Simulation summary

PbSiF6 (space group #149); PBE; mass density 4.67 g/cm³; energy relative to competing phases -18 meV/atom; cohesion energy 4.68 eV atom⁻¹
MnO2 (space group #141); r2SCAN; mass density 4.76 g/cm³ [experiment: MnO2 (phase not stated): density = 5.03 g/cm³ (given as specific gravity)]
Lu2TaOs5Si2 (space group P4/mbm); PBE; mass density 15.71 g/cm³; energy relative to competing phases 2 meV/atom; cohesion energy 7.25 eV atom⁻¹; DOS at the Fermi level 0.42 per eV per atom
Nb2FeO6 (space group #1); r²SCAN+U; mass density 5.48 g/cm³
Sn2Ge5Te2I10 (space group #164); r²SCAN+rVV10; mass density 5.28 g/cm³; energy relative to competing phases 21 meV/atom; cohesion energy 2.77 eV atom⁻¹
CuBi2O4 (space group #15); r2SCAN; mass density 8.38 g/cm³; cohesion energy 3.95 eV atom⁻¹ [experiment: CuBi2O4 (P4/ncc): density = 8.56 g/cm³]
AgCuC2N2 (space group #166); r²SCAN+rVV10; mass density 3.85 g/cm³; energy relative to competing phases 452 meV/atom; cohesion energy 4.95 eV atom⁻¹
KFeO2 (space group P212121); r²SCAN+U; mass density 3.29 g/cm³
Fe2BaO4 (space group #189); r²SCAN+U; mass density 4.69 g/cm³; energy relative to competing phases 6 meV/atom [experiment: Fe2BaO4 (hexagonal, P63/mmc): density = 4.78 g/cm³ (298 K, X-ray)]
Cu4Ir2Ho3Si6 (space group #139); r2SCAN; mass density 9.16 g/cm³; energy relative to competing phases 3 meV/atom; DOS at the Fermi level 0.26 per eV per atom
Mn9Ba3Sb2As6 (space group #107); r²SCAN+rVV10; mass density 5.83 g/cm³; energy relative to competing phases 35 meV/atom; cohesion energy 3.85 eV atom⁻¹; DOS at the Fermi level 0.13 per eV per atom
AlWO4 (space group C2/m); r²SCAN+U; mass density 7.67 g/cm³; energy relative to competing phases -22 meV/atom [experiment: density = 7.69 g/cm³ (single crystal)]
GaPd3 (space group #139); PBE; mass density 10.70 g/cm³; energy relative to competing phases 36 meV/atom; cohesion energy 3.90 eV atom⁻¹; DOS at the Fermi level 0.42 per eV per atom
CrYB4 (space group #65); PBE; mass density 5.22 g/cm³; cohesion energy 6.22 eV atom⁻¹; DOS at the Fermi level 0.05 per eV per atom [experiment: CrYB4 (CrYB4 type, Pbam): density = 5.14 g/cm³]
NiF3 (space group #149); r²SCAN+U; mass density 4.65 g/cm³
In3CoHf5 (space group #193); r2SCAN; mass density 11.57 g/cm³; energy relative to competing phases 46 meV/atom; cohesion energy 5.09 eV atom⁻¹; DOS at the Fermi level 0.89 per eV per atom
CrCl3 (space group R-3); PBE; mass density 2.45 g/cm³; energy relative to competing phases -205 meV/atom; cohesion energy 3.29 eV atom⁻¹ [experiment: CrCl3 (hexagonal): density = 2.87 g/cm³ (298 K); CrCl3 (phase not stated): cohesive energy = 3.19 eV per atom (heats of formation)]
Ga5Ag7Mg4 (space group #215); PBE; mass density 6.97 g/cm³; cohesion energy 2.42 eV atom⁻¹; DOS at the Fermi level 0.22 per eV per atom
Li4CsF5 (space group #12); PBE; mass density 3.11 g/cm³; energy relative to competing phases 39 meV/atom; cohesion energy 4.15 eV atom⁻¹
LaThSi2 (space group Amm2); r2SCAN; mass density 7.07 g/cm³; energy relative to competing phases 45 meV/atom; cohesion energy 5.52 eV atom⁻¹; DOS at the Fermi level 0.77 per eV per atom
Na3PO4 (space group #31); PBE; mass density 2.41 g/cm³; energy relative to competing phases -137 meV/atom; cohesion energy 4.57 eV atom⁻¹ [experiment: Na3PO4 (P-421c): cohesive energy = 3550.7 kJ/mol (enthalpy of atomisation at 298.15 K)]
PdK2Br4 (space group #139); r²SCAN+rVV10; mass density 3.90 g/cm³; cohesion energy 3.04 eV atom⁻¹; DOS at the Fermi level 0.191 per eV per atom [experiment: PdK2Br4 (P4/mmm): density = 3.559 g/cm³]
Fe2SrSi2 (space group #139); r2SCAN; mass density 4.77 g/cm³; energy relative to competing phases 102 meV/atom; cohesion energy 4.34 eV atom⁻¹; DOS at the Fermi level 0.35 per eV per atom
Ni3Rb2S4 (space group #194); PBE; mass density 3.65 g/cm³; energy relative to competing phases -119 meV/atom; cohesion energy 3.86 eV atom⁻¹
V9O10 (space group #2); r²SCAN+U; mass density 5.24 g/cm³
pentlandite-type Co9Se8; r2SCAN; mass density 6.82 g/cm³; energy relative to competing phases 88 meV/atom; cohesion energy 3.89 eV atom⁻¹; DOS at the Fermi level 0.53 per eV per atom
CrSi2 (space group Fddd); PBE; mass density 5.04 g/cm³; energy relative to competing phases 50 meV/atom; cohesion energy 4.73 eV atom⁻¹; DOS at the Fermi level 0.04 per eV per atom [experiment: CrSi2 (C40, P6222): density = 4910 kg/m³]
Al2GaMn4Ta (space group #139); r2SCAN; mass density 7.46 g/cm³; energy relative to competing phases 58 meV/atom; cohesion energy 4.07 eV atom⁻¹; DOS at the Fermi level 0.24 per eV per atom
Ni2Y3 (space group #12); r2SCAN; mass density 5.62 g/cm³; cohesion energy 4.63 eV atom⁻¹; DOS at the Fermi level 0.80 per eV per atom [experiment: Ni2Y3 (P41212): density = 5.52 g/cm³ (X-ray density, X-ray diffraction)]
SnZrO4 (space group #13); r²SCAN+rVV10; mass density 6.26 g/cm³; cohesion energy 6.31 eV atom⁻¹
MnRuBr5 (space group P1); r²SCAN+U+rVV10; mass density 4.94 g/cm³; energy relative to competing phases 69 meV/atom
PbNiO3 (space group R3c); r²SCAN+U; mass density 8.81 g/cm³; energy relative to competing phases -19 meV/atom